[r2SCAN+rVV10] MgSbO2Br [#11]: energy above the hull (EAH) = 34 meV/atom, atomisation energy per atom = 4.23 eV atom⁻¹, theoretical density = 4.92 g/cm³, formation energy with SOC = -1.861 eV atom⁻¹